a-InGaZnO4 model prepared by cooling at 270 K/ps, Ga atom (bonded to 4 O; 3.82 Å from the defect) at an O vacancy holding two H (charge 0; as two H on metals; the missing O was bonded to 2 Ga and 1 Zn; nearest metals Zn at 1.8 Å, Ga at 2.0 Å, Ga at 2.2 Å, In at 3.6 Å and Zn at 3.7 Å) by LAK on r2SCAN geometries (remark: such values missed their lab check; a learned potential made the glass; includes a lasting rearrangement of the glass) => C_Q (e²qQ/h) of ⁷¹Ga -4.2 MHz
non-crystalline In–Ga–Zn oxide with [In]:[Ga]:[Zn] = 1:2:1, Ga atom (bonded to 4 O; 3.73 Å from the defect) at an O vacancy (charge 0; the missing O was bonded to 1 In, 2 Ga and 1 Zn; nearest metals In at 1.4 Å, Ga at 1.8 Å, Zn at 2.5 Å, Ga at 2.5 Å and Ga at 3.5 Å) by r2SCAN (remark: such values missed their lab check; a learned potential made the glass; the sign means little, as η is near 1) => C_Q (e²qQ/h) of ⁷¹Ga -22.4 MHz, EFG asymmetry parameter η 0.96
a-Ga2O3, Ga atom (bonded to 5 O at 1.86 to 2.24 Å), defect-free, melt-quenched sample 2 by r2SCAN with semicore states (remark: such values missed their lab check; a learned potential made the glass) => C_Q (e²qQ/h) of ⁷¹Ga 11.5 MHz
amorphous In-Ga oxide (In:Ga = 3:1), Ga atom (bonded to 4 O at 1.78 to 1.88 Å), defect-free, quenched sample 3 by HSE06 on r2SCAN geometries (remark: such values missed their lab check; a learned potential made the glass; the sign means little, as η is near 1) => C_Q (e²qQ/h) of ⁷¹Ga 19.0 MHz
amorphous oxide of In and Ga in the atomic ratio 1:5, Ga atom (bonded to 4 O; 3.08 Å from the defect) at interstitial H (charge +1; as a hydroxyl; nearest metals Ga at 2.5 Å, Ga at 2.5 Å, Ga at 2.7 Å, Ga at 2.8 Å and Ga at 3.1 Å) by HSE06 on r2SCAN geometries (remark: such values missed their lab check; a learned potential made the glass) => C_Q (e²qQ/h) of ⁷¹Ga -16.5 MHz
non-crystalline In–Ga–Zn oxide with [In]:[Ga]:[Zn] = 1:3:2, Ga atom (bonded to 4 O; 3.88 Å from the defect) at an O vacancy holding one H (charge -1; as H on metal; the missing O was bonded to 2 In and 1 Ga; nearest metals Ga at 1.8 Å, In at 1.8 Å, In at 2.0 Å, Ga at 3.2 Å and Ga at 3.2 Å) by LAK on r2SCAN geometries (remark: such values missed their lab check; a learned potential made the glass; it may ionize in a larger cell; metals trap two of the electrons, and in HSE06 such forms are almost never as stable as charge +1; the sign means little, as η is near 1) => C_Q (e²qQ/h) of ⁷¹Ga 18.3 MHz